Calculated properties

| Crystal | Space group | Case | Theory | Result |
|---|---|---|---|---|
| Ti₂W₂C₃ | Imm2 | - | DFT-PBEsol | density of states N(E) averaged over approximately E_F ± 0.2 eV 0.410 states/eV per atom; G_VRH 177.9 GPa; E_Hill 442.6 GPa; Hill-averaged Poisson ratio 0.244; polycrystalline longitudinal sound velocity 7.028 km/s; S-wave velocity of the polycrystalline material 4.089 km/s |
| RbMgH₂F | P4/mmm | +0.75% axial strain in the [110] direction | DD-RSH-CAM | theoretical band gap 5.47 eV |